Simulation summary

At the vdW-DF-cx level, Ti3Ni4Ge2SnSi (Imm2) (remark: doubtful: it includes the strain energy of another functional's geometry) shows an E_mix (ref. Ti3Ni4Ge2Si2 and Ti3Ni4Ge2Sn2, both Immm) of 2.674 meV atom⁻¹.